Calculated properties

| crystal | space group | method | remark | energy change on transforming this structure into a R-3m polymorph [eV per atom] | energy change on transforming this structure into a Cmce polymorph [eV per atom] |
|---|---|---|---|---|---|
| O1-CoO2 | P-3m1 | rev-vdW-DF2 | has imaginary modes; open d shells are described poorly without a U | 0.013 | 0.004 |